First-principles data

Ac2CrAlO6 [P4/mmm]
functional: HSE06
remark: not the ground state
stiffness matrix element C44: 138.1 GPa
highest spin magnetic moment among all atomic sites: 2.526 μ_B
νH: 0.234
polycrystalline P-wave velocity: 6.497 km/s
transverse acoustic velocity vT in polycrystalline form: 3.831 km/s
elastic-constant Debye temperature TD: 555.9 K

V4Re3 [I4/mmm]
functional: PET-OMAD-S (machine-learned potential)
stiffness matrix element C44: 94.85 GPa
νH: 0.322
polycrystalline P-wave velocity: 5.425 km/s
transverse acoustic velocity vT in polycrystalline form: 2.778 km/s
elastic-constant Debye temperature TD: 389.0 K

Ga4Al3NP6 [R3m]
functional: MACE-MPA-0 (machine-learned potential)
stiffness matrix element C44: 38.62 GPa
νH: 0.307
empirically estimated Vickers hardness: 6.013 GPa
polycrystalline P-wave velocity: 6.455 km/s
transverse acoustic velocity vT in polycrystalline form: 3.407 km/s
elastic-constant Debye temperature TD: 422.4 K

PbTa7O9 [P4/mmm]
functional: MACE-MPA-0 (machine-learned potential)
stiffness matrix element C44: 62.19 GPa
νH: 0.335
polycrystalline P-wave velocity: 5.005 km/s
transverse acoustic velocity vT in polycrystalline form: 2.496 km/s
elastic-constant Debye temperature TD: 352.9 K